an As vacancy near the interface of pseudomorphic Al0.25Ga0.75As on GaAs(001) (7.8 Å into the Al0.25Ga0.75As from interface 2, at a site bonded to 1 Al + 3 Ga) was studied in TASK (remark: one site in one model; not converged with the cell's size; the same calculation in HSE06 missed its lab check), where its ε(-1/-3) − E<sub>VBM</sub>, GaAs equals 1.05 eV.

Within r2SCAN, an arsenic dangling bond with two Ga neighbours and one Al neighbour plus an added F atom, near an Al<sub>2</sub>O<sub>3</sub>/GaAs(001) (As-terminated) interface (1.0 Å into the GaAs from interface 2, the lower As-terminated (001) face of GaAs against Al2O3) (remark: one site in one model; a lower structure may be missing; the passivant doesn't stay bonded at the defect; includes a wider rearrangement of the stack; the defect moves or rebonds away from this site; the same calculation in HSE06 missed its lab check) is found to have an ε(-1/-2) − E<sub>VBM</sub>, GaAs of 0.56 eV.

an As vacancy near the HfO<sub>2</sub>/Ga-terminated GaAs(001) interface (4.7 Å into the GaAs from interface 1, the upper cation-terminated (001) face of GaAs against HfO2, at a site bonded to 4 Ga) was studied in r2SCAN (remark: one site in one model; the defect moves or rebonds away from this site; not converged with the cell's size; the same calculation in HSE06 missed its lab check), where its ε(-1/-3) − E<sub>VBM</sub>, GaAs equals 0.73 eV.

Within HSE06, an As vacancy near the interface of In<sub>0.5</sub>Ga<sub>0.5</sub>P strained in-plane to the GaAs(001) lattice (2.1 Å into the GaAs from interface 1, at a site bonded to 4 Ga) (remark: one site in one model; one charge is only metastable; this method missed its lab check) is found to have an ε(+3/+1) − E<sub>VBM</sub>, GaAs of -0.09 eV, a distance below the GaAs CBM of the Fermi level at which charge states +3 and +1 have equal formation energy of 1.33 eV, an ε(+3/+1) − E<sub>VBM</sub>, In<sub>0.5</sub>Ga<sub>0.5</sub>P of 0.27 eV, a distance below the In<sub>0.5</sub>Ga<sub>0.5</sub>P CBM of the Fermi level at which charge states +3 and +1 have equal formation energy of 1.49 eV, an ε(+2/+1) − E<sub>VBM</sub>, GaAs of -0.24 eV and a distance below the GaAs CBM of the Fermi level at which charge states +2 and +1 have equal formation energy of 1.49 eV.